DFT results

With DFT (PBEsol), we obtain for tetragonal NbMoNi4Al2 [P4/mmm] (+4.5% shear deformation between [001] and [100]) a density of states within about 0.2 eV of the Fermi energy of 0.620 states/eV per atom, an E_strain of 8.303 meV atom⁻¹ and a shear stress τ of 4.632 GPa.
With PBEsol+D3(BJ), we obtain for a freestanding sheet of BiSbTe3 (in-plane strain: -0.5%, biaxial) a calculated bandgap of 0.87 eV.
With DFT (PBEsol), we obtain for strontianite (strontium carbonate) a static dielectric constant of 7.7. Experimentally, it has a static permittivity of 8.85 (strontianite, at 1 MHz).
With DFT (PBE), we obtain for rhombohedral Ag2BiNbO6 [R-3] an atomic volume of 13.2 Å³ per atom.